Q: What does RPBE ΔSCF on r²SCAN+rVV10 geometries give for a C atom (bonded to 2 H, C and Si) of intact adsorbed Si(nPr)Cl3 on clean (110) surface of tungsten (adsorbate coverage of 0.88 per nm²) (remark: its lab check passed, but had no case like this; at best metastable, as a reacted form is lower)?
A: The C 1s binding energy (referenced to the Fermi level, calibrated to one measured line) is 284.73 eV.

Q: What does r2SCAN give for Ga impurity in the Σ5 (001) twist GB of bcc Mo (solute coverage of one atom per 0.99 nm²) (remark: only its sign was checked against measurements)?
A: The free-surface minus interface segregation energy per solute atom (Rice-Wang, negative = embrittling), with the most stable site on either fracture surface is -1.04 eV and the W_sep(segregated) − W_sep(clean), solute at the lowest-energy site on either fracture surface is -0.17 J/m2.

Task: estimate the r²SCAN on r²SCAN+rVV10 geometries result for reacted CF3COOH (inserted into a surface Si-N bond) on NH2-, OH- and NH-terminated amorphous Si2N2O (1.7, 3.4 and 3.4 per nm², respectively) (adsorbate coverage of 0.85 per nm²) (remark: one small patch, and a learned potential made the glass; the surface is metastable, as it has a lower form; other products may be lower).
Answer: vacuum level with the adsorbate relative to that of the adsorbate-free surface 0.25 eV

Q: What does harmonic transition-state theory on RPBE//rev-vdW-DF2 give for the reaction Al(CH3CH(CH2)CH3)2* + Ni(tmeda)Cl2* → Al(CH3CH(CH2)CH3)2Cl* + Ni(tmeda)Cl* on Al-terminated Ni2Al3(10-11) (tmeda: tetramethylethylenediamine) (remark: only an estimate, as no saddle converged)?
A: The base-10 logarithm of the per-site forward rate constant in s⁻¹ at 200 °C and unit coverages is -5.2, the base-10 logarithm of the per-site forward rate constant in s⁻¹ at 300 °C and unit coverages is -2.4, the base-10 logarithm of the per-site forward rate constant in s⁻¹ at 400 °C and unit coverages is -0.4 and the common logarithm of the rate constant of the back reaction in s⁻¹ per site, at 300 °C and unit coverages is -6.7.

Q: What does r2SCAN give for an O atom (bonded to 1 In and 2 Ga; 3.76 Å from the defect) at interstitial H (charge -1; as a hydroxyl; nearest metals Zn at 2.2 Å, In at 2.4 Å, In at 2.6 Å, In at 2.8 Å and Ga at 3.3 Å) in In-Ga-Zn oxide (amorphous, 2:3:1 metal atomic ratio) (remark: not checked against measurements; a learned potential made the glass; metals trap two of the electrons, and in HSE06 such forms are almost never as stable as charge +1; without the cell's charged background, about 0.2 eV higher per unit of positive charge; with the core hole its sign may differ)?
A: The ΔEB(O 1s, initial state) with respect to the pristine-film O average is 0.24 eV and the O 1s binding energy shift without final-state effects, relative to the same atom in the absence of the defect is 0.62 eV.

Task: estimate the binary-encounter-Bethe (BEB) theory on Hartree-Fock orbitals with an ωB97M-V threshold result for gaseous ZnH(OEt) (name: ethoxohydridozinc) (remark: this method missed its lab check).
Answer: σ_max (total electron-impact ionization) 9.99 Å²

Task: estimate the r²SCAN+rVV10//rev-vdW-DF2 result for the reaction Co(acac)3* → Co(CH3C(O)CHC(CH2)O)(acac)2* + H* on Co/Si-terminated CoSi(100) precovered with 5.1 Cl per nm² (1.56 nm² cell, acac: acetylacetonate) (remark: the same calculation in rev-vdW-DF2 missed its lab check on clean surfaces' barriers; the energy of spin polarization is rev-vdW-DF2's; the slab's lower magnetic state isn't used; it binds differently on the clean surface).
Answer: TS energy shift, covered minus clean surface, gas-referenced 2.61 eV

Q: What does r2SCAN give for an In atom (bonded to 6 O; to 5 O without the defect; 3.65 Å from the defect) at an O vacancy holding one H (charge +1; as H on metal; the missing O was bonded to 1 In and 2 Ga; nearest metals Ga at 1.7 Å, In at 2.2 Å, Ga at 2.4 Å, In at 3.2 Å and Ga at 3.6 Å) in amorphous In-Ga oxide (In:Ga = 1:2) (remark: such values missed their lab check, which had only other elements; a learned potential made the glass)?
A: The C_Q (e²qQ/h) of ¹¹⁵In is 240 MHz and the asymmetry parameter of the nuclear quadrupole interaction is 0.62.